First-principles data

With r2SCAN, we obtain for orthorhombic HfCuGe (space group No. 62) (remark: metallic, and in good metals electrons carry most of the heat) a ratio of bulk to shear moduli (K/G) of 1.97, a longitudinal acoustic velocity of 4.81 km/s, a shear-wave speed c_s of 2.65 km/s, a Debye velocity of 2.95 km/s, a θ_D of 351 K and a minimum phonon thermal conductivity of 0.90 W/m·K. Calculations on rhombohedral RhPd4 (space group No. 166) with r2SCAN (remark: metallic, and in good metals electrons carry most of the heat) yield a ratio of bulk to shear moduli (K/G) of 2.65, a longitudinal acoustic velocity of 4.90 km/s, a shear-wave speed c_s of 2.45 km/s, a Debye velocity of 2.75 km/s, a θ_D of 334 K and a minimum phonon thermal conductivity of 0.91 W/m·K. With r2SCAN, we obtain for monoclinic NaBaP3O6N3H3 (space group No. 12) a ratio of bulk to shear moduli (K/G) of 1.96, a longitudinal acoustic velocity of 5.08 km/s, a shear-wave speed c_s of 2.80 km/s, a Debye velocity of 3.12 km/s, a θ_D of 408 K and a minimum phonon thermal conductivity of 1.1 W/m·K. With r2SCAN, we obtain for orthorhombic Zr2AlSi3 (space group No. 38) (remark: metallic, and in good metals electrons carry most of the heat) a ratio of bulk to shear moduli (K/G) of 1.33, a longitudinal acoustic velocity of 7.28 km/s, a shear-wave speed c_s of 4.46 km/s, a Debye velocity of 4.93 km/s, a θ_D of 569 K and a minimum phonon thermal conductivity of 1.4 W/m·K.